Simulation summary

Q: What does PBE give for Ga4TeSeS2 in Pm?
A: The mean distance from Se to its 3 nearest neighbours is 2.492 Å and the mean distance from Te to its 3 nearest neighbours is 2.655 Å.